Computed values

Crystal, Symmetry, System, experiment, Functional, Remark, Result
CoYF5, "C2/c, No. 15", "O_{F} center (2-fold site), 1 in 20", -, HSE12s, doubtful, calculated max. energy gap near E_F 4.044 eV
PtOF2, -, sheet, -, LDA, -, calculated max. energy gap near E_F 0.541 eV; calculated energy gap between occupied and unoccupied states 0.541 eV
HgP2, "Cm, No. 8", -, -, r2SCAN, -, calculated max. energy gap near E_F 0.703 eV; calculated energy gap between occupied and unoccupied states 0.703 eV
chalcopyrite zinc silicon diphosphide, -, "Se_{Si} center, 1 in 8", "undoped ZnSiP2 (chalcopyrite, I-42d): band gap = 2.1 eV", HSE06, -, calculated max. energy gap near E_F 0.615 eV; calculated energy gap between occupied and unoccupied states 0.615 eV
K2NaInSb2, Cmce, "Pb substituting for In, 1 in 4", -, HSE06, "doubtful: a hybrid seldom loses a moment, so this one has probably kept a false state from its start", calculated max. energy gap near E_F 0.517 eV; calculated energy gap between occupied and unoccupied states 0.000 eV; total spin magnetic moment of the cell 0.000 μB; max. atomic spin moment m_s 0.000 μB
SnCaBr4, "C2/m, No. 12", "Ca_{i}^{0} center, 36-atom cell", -, r2SCAN, -, calculated max. energy gap near E_F 1.502 eV; calculated energy gap between occupied and unoccupied states 1.270 eV
ordered Zr0.5Ti0.5GeO4, "Cmm2, No. 35", -, -, GW (G₀W₀@HSE06), -, calculated max. energy gap near E_F 4.088 eV; calculated energy gap between occupied and unoccupied states 4.088 eV
barium metatitanate, "C2221, No. 20", "Hf_{Ba} center (site 1 of 2), 1 in 6", "undoped BaTiO3 (tetragonal, P4mm): band gap = 3.3 eV", HSE06, doubtful: the cell isn't fully relaxed, calculated max. energy gap near E_F 2.712 eV; calculated energy gap between occupied and unoccupied states 1.111 eV